Computed values

With SCAN+rVV10, we obtain for As substituting for S in BaIn2S2Se2 [Cccm] (1 in 8) a net spin moment of the cell of 1 μB and a largest spin moment on one atom of 0.353 μB.

With DFT-PBEsol, we obtain for neutral Hg on the S site (Hg_S) (next to 4 Hg) in Hg2CdS3 [I-4m2] (relative to the pure elements, supercell of 30 atoms) a formation energy of 2.3 eV.

With HISS, we obtain for USb2O6 [C2/m] a calculated band gap of 3.3 eV.

With HISS, we obtain for an isolated sheet of Ga3InTeSe3 [Cm] (2 layers thick) a calculated band gap of 2.0 eV.

Calculations on Cu3NiPt [Imm2] with r²SCAN+rVV10 yield a formation energy of 0.0 eV per atom.

Calculations on Al3Pt2Rh(110) surface [P4/mmm] (d_slab = 4.1 Å) with DFT-r2SCAN yield a mean distance to the nearest neighbour of 2.581 Å, a distance between the film's outermost nuclei of 2.054 Å and a shortest distance between two atoms of 2.549 Å.

Calculations on Eu substituting for La in La2NiO4 [Cmce] (12.5% Eu) with DFT-PBEsol yield a density of states within about 0.4 eV of the Fermi level of 0.528 states/eV per atom, a spin polarisation near the Fermi level of 41.01 %, a net spin moment of the cell of 9.47 μB and a largest spin moment on one atom of 6.445 μB.

Calculations on La6SbBi5 [C2/m] with DFT-PBEsol yield a formation energy of -1.1 eV per atom.